Calculated properties

According to rev-vdW-DF2, nitrogen loss from adsorbed HfNF2 (HfNF2* → HfF2* + N*) on the Hf/N-terminated HfN(100) slab (remark: the saddle has no imaginary mode on a rigid slab; a much lower path may exist) has a hafnium-nitrogen distance in the activated complex (bond being broken) of 2.96 Å, a net Bader charge on the adsorbate in the activated complex of -1.39 e and a ZPE correction to the forward barrier of -0.03 eV.